Computed values

amorphous HfO2 with 6.7 OH per nm², (cyclopentadienyl)tris(dimethylamido)zirconium adsorbed on a full inhibitor layer of aniline (bound by aniline + OH* → C6H6N* + H2O; 4.2 per nm²), 1.19 nm² cell by HSE06-D3(BJ)//r2SCAN+rVV10 (remark: not checked against measurements; one patch of a glass that a learned potential made) → ΔE$_{ads}$ for the molecularly adsorbed state (negative = stable) -0.80 eV